DFT results

crystal	space group	system	functional	remark	result	lab value
Cu3PSe4	I-42m	Mo substituting for P, 1 in 5	r2SCAN+D3(BJ)	-	energy of substitution -0.45 eV	-
CdInSbS	R3m	(11-20) surface, 6.6 Å film	PBEsol+D3(BJ)	-	ionisation energy 5.05 eV	-
Hf4SnAsN2	P-6m2, No. 187	W(Hf) center (site 2 of 2), 1/16 substitution	r²SCAN	-	lattice constant a 3.346 Å; c 13.05 Å; average bond length at the dopant site (3 nearest neighbors) 2.238 Å; change in average atomic volume -0.645 %	-
MnB	Cmcm	-	HSE	doubtful: it includes the strain energy of another functional's geometry	E_f -0.07 eV atom⁻¹	MnB (orthorhombic, Pnma): formation enthalpy = -75.3 kJ/mol (298.15 K)
HfTi5Si4	P4/m, No. 83	-	DFT-LDA	doubtful: it includes the strain energy of another functional's geometry	mixing enthalpy with respect to P4/mbm Hf3Si2 and P4/mbm Ti3Si2 15.98 meV atom⁻¹	-
cristobalite-type GeO2	P4_12_12, No. 92	(001) surface, 5.4 Å slab	r2SCAN+D3(BJ)	-	ionisation energy 8.37 eV	-
GeBiGaTe4	R3m, No. 160	freestanding sheet, 1-layer slab	rev-vdW-DF2	doubtful	WF 4.93 eV	-
CuTa2Sb3	P-4m2, No. 115	-	r²SCAN	-	lattice constant a 3.762 Å; c 8.360 Å; density 11.10 g/cm3; average nearest-neighbour interatomic distance 2.793 Å; mean bond length at the Ta site for 9-fold coordination 2.876 Å	-